Q: What does SOGGA give for LaSi₂Sr [#26]?
A: The enthalpy of formation is -0.63 eV atom⁻¹.

Q: What does optB88-vdW give for Al3BN2As2 [Cm] (remark: doubtful: it includes the strain energy of another functional's geometry)?
A: The enthalpy of formation is -0.66 eV atom⁻¹.

Q: What does DFT-r2SCAN give for AsMg₂P₃Si₂ [#5]?
A: The enthalpy of formation is -0.50 eV atom⁻¹.

Q: What does DFT (LDA) give for CsH₆IrSr [#216]?
A: The enthalpy of formation is -0.69 eV atom⁻¹.

Q: What does DFT-PBEsol give for Al₄As₄GaSb [#119]?
A: The enthalpy of formation is -0.33 eV atom⁻¹.

Task: estimate the optB86b-vdW result for BaF₆V [#166] (remark: doubtful: it includes the strain energy of another functional's geometry).
Answer: enthalpy of formation -3.45 eV atom⁻¹

Q: What does PET-OMat-S (machine-learned potential) give for Ge₄HfV [#12]?
A: The enthalpy of formation is -0.17 eV atom⁻¹.

Task: estimate the DFT-r2SCAN result for BaRb₂Sb₂Sr [#115].
Answer: enthalpy of formation -0.88 eV atom⁻¹

Q: What does DFT-r2SCAN give for S₄ScY₃ [#221]?
A: The enthalpy of formation is -2.22 eV atom⁻¹.

Task: estimate the DFT-r2SCAN result for CdHg₂SnTe₄ [#82].
Answer: enthalpy of formation -0.20 eV atom⁻¹

Task: estimate the DFT-r2SCAN result for MgRh₆Si₄ [#187].
Answer: enthalpy of formation -0.85 eV atom⁻¹

Task: estimate the LAK result for Hg₃I₃N [#6] (remark: doubtful: it includes the strain energy of another functional's geometry).
Answer: enthalpy of formation 0.13 eV atom⁻¹

Task: estimate the DFT-HSE06 result for Ge₄Se₄SnTe [#160].
Answer: enthalpy of formation -0.18 eV atom⁻¹

Task: estimate the DFT-r2SCAN result for Mg₂S₂Te₃Zn₃ [#44].
Answer: enthalpy of formation -0.88 eV atom⁻¹

Q: What does DFT-PBEsol give for La3P2Te [Immm]?
A: The enthalpy of formation is -1.61 eV atom⁻¹.

Q: What does DFT-PBEsol give for As₄Co₂La₂NiPt [#21]?
A: The enthalpy of formation is -0.79 eV atom⁻¹.

Q: What does DFT-r2SCAN give for SSe₄Sn₆Te [#156]?
A: The enthalpy of formation is -0.38 eV atom⁻¹.

Q: What does DFT-r2SCAN give for calcium scandate (CaSc₂O₄) [#227]?
A: The enthalpy of formation is -3.68 eV atom⁻¹.

Task: estimate the PBEsol+D3 result for CaZn₄ [#139].
Answer: enthalpy of formation -0.18 eV atom⁻¹

Q: What does DFT-PBEsol give for CsFeF6 [R-3m]?
A: The enthalpy of formation is -2.21 eV atom⁻¹.

Q: What does DFT-HSE06 give for Al₂Hf₃Zn [#123]?
A: The enthalpy of formation is -0.29 eV atom⁻¹.

Q: What does PET-MAD-S 1.6+D3(BJ) (machine-learned potential) give for RbRhTe2 [R3m]?
A: The enthalpy of formation is -0.74 eV atom⁻¹.

Task: estimate the DFT-r2SCAN result for Mn2Co3In [Cmmm].
Answer: enthalpy of formation -0.02 eV atom⁻¹

Task: estimate the SevenNet-l3i5 (machine-learned potential) result for Co4Ga3Ge [P4/mmm].
Answer: enthalpy of formation -0.27 eV atom⁻¹

Q: What does DFT-r2SCAN give for AuPtTi₆ [#200]?
A: The enthalpy of formation is -0.55 eV atom⁻¹.

Q: What does DFT-PBEsol give for Sc₂Si₃ [#44]?
A: The enthalpy of formation is -0.61 eV atom⁻¹.

Task: estimate the r2SCAN-L result for CdLuAsS [R3m].
Answer: enthalpy of formation -0.97 eV atom⁻¹

Task: estimate the DFT-r2SCAN result for Co₈GeSn [#12].
Answer: enthalpy of formation 0.23 eV atom⁻¹

Q: What does DFT-HSE06 give for AlCr₂Mo [#225] (remark: doubtful: it includes the strain energy of another functional's geometry)?
A: The enthalpy of formation is 0.06 eV atom⁻¹.

Task: estimate the DFT-PBEsol result for InGa2AlSb3As [Amm2].
Answer: enthalpy of formation -0.13 eV atom⁻¹

Q: What does optB86b-vdW give for AgSn₄ [#68]?
A: The enthalpy of formation is -0.02 eV atom⁻¹.

Task: estimate the DFT-r2SCAN result for Pt4NbV3 [I4/mmm].
Answer: enthalpy of formation -0.62 eV atom⁻¹